DFT results

Formula  Symmetry  System  Functional  Theoretical band gap [eV]  measured
tetragonal HfZr₄Hg intermetallic  P4/mmm  lattice fixed to that of HfZr₄Zn  LDA  0.00  -
rhombohedral GaAl₄N₂P₃  R3m  -  BEEF-vdW  0.00  -
orthorhombic CaPdSn₂ intermetallic  Cmcm  -  PBEsol+DMFT  0.00  -
KLaNbTiO6  F-43m  -  TASK  0.00  -
monoclinic lanthanum bismuth oxide LaBiO₄  C2/c  -0.5% axial strain in the [010] direction  HSE06  2.62  -
triclinic Fe₃As₂O₈  P1̄  -  HISS  3.72  -
orthorhombic SrLi₂Pd intermetallic  Cmcm  lattice fixed to that of SrMg₂Pd  PBEsol  0.00  -
15R-zinc sulphide  -  -  AK13  3.77  ZnS (phase not stated): band gap = 3.6 eV (bulk)
trigonal InGa₇Se₇S  P3m1  -  HSE06@PBE  1.61  -
Ga5As2Bi3  I-4m2  on the lattice of Ga5As2Sb3  rSCAN  0.00  -
orthorhombic scandium indium aluminum nitride ScIn₃AlN₅  Imm2  (001) plane strained biaxially by +2%  r²SCAN  0.90  -
inverse Heusler Mn₂CoAl  -  strained +1.8% in shear between [110] and [001]  r²SCAN  0.00  -
tetragonal Cs₂NaScCl₆ (cesium sodium scandium chloride)  P4/mmm  P4/mmm atomic arrangement with 67% mixed pairs  r2SCANh  4.50  -
tetragonal bismuth oxide iodide  -  -  RS-DDH  2.20  band gap = 1.8 eV
C26H10F2N4S2  P-1  at 2 GPa  HLE17  0.42  -
orthorhombic lanthanum platinum tin silicide LaPtSnSi  Cmcm  lattice fixed to that of LaPtGeSi  optB88-vdW  0.00  -